Simulation summary

Compound; Space group; Functional; Result
La2CrO2Se2; P-1; DFT-r2SCAN; "stiffness matrix element C24 -0.9 GPa; stiffness matrix element C25 4.6 GPa; stiffness matrix element C26 10.5 GPa; stiffness matrix element C34 -3.6 GPa; stiffness matrix element C35 1.6 GPa; stiffness matrix element C36 0.3 GPa"
orthorhombic Ba2Pb2YCu3O8; P2221, No. 17; r2SCAN+U; "average partial charge on barium by Bader partitioning 1.56 e; average partial charge on lead by Bader partitioning 1.17 e; average partial charge on yttrium by Bader partitioning 2.24 e; average partial charge on copper by Bader partitioning 0.89 e; average partial charge on oxygen by Bader partitioning -1.30 e"
monoclinic PtAlSe4; P2/m, No. 10; r2SCAN+rVV10; "imaginary part of the interband dielectric function at 0.5 eV 4.9; imaginary part of the interband dielectric function at 0.75 eV 5.6; imaginary part of the interband dielectric function at 1 eV 5.5; imaginary part of the interband dielectric function at 1.25 eV 9.0; imaginary part of the interband dielectric function at 1.5 eV 9.0; imaginary part of the interband dielectric function at 2 eV 7.9"
BiGaO2S; P4mm; DFT-r2SCAN; "nearest-neighbour Ga–O distance 2.01 Å; nearest-neighbour Ga–S distance 2.23 Å; nearest-neighbour Bi–O distance 2.35 Å"